gaseous W(CO)4(CNMe)⁺, cation of: tetracarbonyl(methyl isocyanide)tungsten by ωB97M-V//ωB97X-D3(BJ) -> ground-state multiplicity 2
clean TiN (100) facet, reaction HfCp2Me2 → Hf(C5H5)2Me* + Me* (HfCp2Me2 = bis(cyclopentadienyl)dimethylhafnium), cell footprint 1.16 nm² by r2SCAN+rVV10 (remark: this method missed its lab check on barriers) -> transition-state energy relative to the adsorbed state 1.02 eV, transition-state energy relative to the separated reactants 0.01 eV
interstitial O in amorphous In-Zn oxide (In:Zn = 1:3), at a site where it rests at charge 0 as a peroxide ion, with O bonded to Zn at 2.12 Å, In at 2.16 Å, and O bonded to Zn at 1.99 Å, Zn at 2.04 Å, Zn at 2.13 Å, Fermi level at the conduction band minimum, against ½O2 by DD-PBE0 (remark: a learned potential made the glass; not checked against measurements, and a related check on crystals missed; a single hole may be bound too weakly; one site in one model) -> defect formation energy E^f[X^q] for q = -1 -0.01 eV
Ti adatom on a free-standing 1T-ZrS2 monolayer with a nearest-neighbour S divacancy across the layer, one vacancy in the top and one in the bottom face, adsorption site, 46-atom periodic sheet by HSE06+rVV10 on r2SCAN+rVV10 geometries -> highest occupied molecular orbital (HOMO) energy with respect to the vacuum on the atom's side of the sheet -4.87 eV, ε_LUMO relative to E_vac on the atom's side -4.42 eV
an isolated pair of neutral Mg and Ge atoms, lowest electronic state found, relative to the separate atoms by scalar-relativistic MP2 (remark: not checked against measurements) -> E_int at R = 0.2 Å 7351.1 eV, E_int at R = 0.25 Å 4651.4 eV, E_int at R = 0.3 Å 3044.7 eV, E_int at R = 0.35 Å 2063.9 eV, E_int at R = 0.4 Å 1441.1 eV, E_int at R = 0.45 Å 1036.4 eV
a-SiO2 (4.1 OH/nm²), reaction O-H* + AlCl3 → O-AlCl2* + HCl at a full inhibitor layer of (dimethylamino)trimethylsilane (bound by SiMe3(NMe2) + H* → SiC3H9* + C2H7N; 2.8 per nm²), less one molecule per cell,, cell footprint 1.45 nm² by r2SCAN+rVV10 (remark: one patch of a glass that a learned potential made; the slab has a lower form) -> net Bader charge of the reacting H atom at the TS 0.55 e, net Bader charge of the reacting Al atom at the TS 2.52 e, net Bader charge of the reacting Cl atom at the TS -0.67 e
single Co-for-Ta substitution in the uppermost atomic plane of Ta(110) by rev-vdW-DF2 (remark: this method missed its lab check on pure metals; a lower magnetic state may have been missed; reference state: a lower magnetic state may have been missed) -> solute segregation energy (zero at the corresponding site 4.6 Å deep, negative where this site is more stable) -0.18 eV
breakdown of CHNH already adsorbed on Al/Co-terminated CoAl(110) into CH* and NH* by RPBE//rev-vdW-DF2 (remark: not checked against measurements) -> ΔEr (each adsorbed species calculated separately) -0.19 eV
a single Ru adatom on Cu(111) with Si in a quarter of its top layer by RPBE (remark: not checked against measurements; a lower site may have been missed; functionals disagree on its spin; the added element's arrangement is assumed) -> hopping diffusion barrier E_hop along the lowest-barrier direction 1.347 eV, energy barrier for the exchange mechanism with a surface atom 0.812 eV
Nb-doped ZnO (P63mc, 6.25% of Zn sites substituted, 2.6×10²¹ cm⁻³), periodically repeated neutral dopants, lattice constants fixed at the undoped r2SCAN values, no SOC by TASK on r2SCAN geometries (remark: not checked against measurements) -> mean energy of the lowest majority-spin Nb d level in the conduction band (above the valence band edge) 2.65 eV, bottom of the lowest majority-spin Nb d level in the conduction band (above the valence band edge) 2.53 eV, top of the lowest majority-spin Nb d level in the conduction band (above the valence band edge) 2.76 eV, occupancy f of the lowest Nb-d level in the CB (majority spin) 100 %, share on Nb of the lowest majority-spin Nb d level in the conduction band 78 %
gadolinium-doped ZrO2 in the polar Pca2_1 phase, Gd on 6.25% of cation sites with compensating V_O on 1.56% of O sites, (111)-oriented film at -2% epitaxial strain, biaxial, one Zr30Gd2O63 special quasirandom structure, uniform switching through the t-phase by r2SCAN+rVV10 (remark: not checked against measurements; the polar phase is strongly distorted) -> barrier height for polarization switching 31.9 meV per formula unit, ΔE(reversed − initial), same dopant site occupancy 23.9 meV per formula unit, spontaneous polarisation along c, taken as half the switched charge 42.4 μC cm⁻², spontaneous polarization along the film normal 25.2 μC cm⁻²
amorphous InGaZnO4 of low density (5.53 g/cm³), metal with the most spin at interstitial H (charge 0; with a neutral H atom or a hole on O) by LAK on r2SCAN geometries (remark: a learned potential made the glass; the isotropic part lacks core polarization; such forms are almost never the stable ones; most sites ionize in HSE06) -> isotropic ⁶⁷Zn hyperfine coupling (mean over 9 sites where that is Zn) -48.0 MHz, isotropic ⁶⁷Zn hyperfine coupling (lowest of 9 sites where that is Zn) -73.0 MHz, isotropic ⁶⁷Zn hyperfine coupling (highest of 9 sites where that is Zn) -7.0 MHz, scatter (1σ) of the isotropic ⁶⁷Zn hyperfine coupling (over 9 sites where that is Zn) 20 MHz
CuAl2 in I4/mcm, interstitial I, most stable site, I next to 8 Al and 4 Cu, host Al displaced off the lattice sites by r2SCAN (remark: rough, from a coarse k-mesh) -> relaxation volume 45.2 Å³
amorphous Si3N4 with 4.3 NH2 and 4.3 NH per nm², acetic acid adsorbed, 1.16 nm² cell by r2SCAN+rVV10 (remark: not checked against measurements; one patch of a glass that a learned potential made; the slab has a lower form) -> non-dissociative adsorption energy (negative if bound) -1.02 eV
Ni5 cluster adsorbed on monolayer WSe2, adsorbed without reacting with the surface by rev-vdW-DF2 (remark: the same calculation in r2SCAN+rVV10 missed its lab check; rests on an intact structure that is metastable against reacting with the surface; the flat form isn't level) -> energy of the heaped or upright form less the flat-lying form -0.82 eV
free pair of neutral boron and titanium atoms, lowest electronic state found, relative to the separated-atom limit by scalar-relativistic LDA (remark: not checked against measurements) -> E_int at R = 0.8 Å 53.44 eV, E_int at R = 0.9 Å 29.43 eV, E_int at R = 1 Å 15.87 eV, E_int at R = 1.1 Å 8.024 eV, E_int at R = 1.2 Å 3.421 eV, E_int at R = 1.3 Å 0.596 eV